Computed values

tin oxide Sn5O6 [#14]
functional: HSE06+D3
calculated band gap: 1.88 eV

MoB2O6 [C2]
functional: HSE06
calculated band gap: 5.81 eV

calcium silver tantalum oxide Ca2AgTaO6 [#11]
functional: HSE06
calculated band gap: 1.67 eV

barium gallium aluminum sulfide Ba2GaAl3S8 [#6]
functional: HSE06
calculated band gap: 4.54 eV

hafnium telluride HfTe [#187]
functional: r2SCAN
calculated band gap: 0.00 eV

calcium magnesium aluminum carbide Ca4MgAl10C10 [#160]
functional: HSE06
calculated band gap: 0.97 eV

MgSeO4 [#63]
functional: HSE06
calculated band gap: 5.48 eV

platinum hafnium oxide PtHfO4 [#31]
functional: HSE06
calculated band gap: 2.71 eV